{"compound": "HfTiO4(100) surface", "space_group": "Pmma, No. 51", "system": "5.8 Å thick", "method": "PBE", "E_vac − E_CBM [eV]": 4.02}
{"compound": "Y2Sc2Ga3N7", "space_group": "Imm2, No. 44", "method": "PET-OMat-S (machine-learned potential)", "formation enthalpy [eV per atom]": -1.00}
{"compound": "InAs", "system": "Zn_In center, 1 in every 16 substituted", "method": "PBE", "a-axis lattice constant [Å]": 6.153, "doped-site bond distance d_avg, averaged over the 4 nearest neighbours [Å]": 2.509, "ΔV_atom/V_atom [%]": -1.663}
{"compound": "HfZrSnSe6", "space_group": "P3m1, No. 156", "system": "Bi_Se center (site 6 of 6), 1 in every 24 substituted", "method": "PBE", "remark": "doubtful: it includes the strain energy of another functional's geometry", "ΔE_sub [eV]": 2.71}
{"compound": "zinc-blende BP(110) surface", "space_group": "F-43m, No. 216", "system": "16.0 Å thick", "method": "LDA", "E_vac − E_CBM [eV]": 5.35}
{"compound": "2H-PbI2", "space_group": "P-3m1", "system": "sheet, 2 layers", "method": "LDA", "ionization potential (IP) [eV]": 6.52}
{"compound": "phenacite-type Ge3N4(0001) surface", "system": "6.2 Å thick", "method": "PBE0@PBE", "ionization potential (IP) [eV]": 7.45}
{"compound": "Mg4SSeTe2", "space_group": "Pm", "system": "P substituting for Se, 1 in 4", "method": "PBE0", "remark": "doubtful", "total spin magnetic moment of the cell [Bohr magnetons]": 1}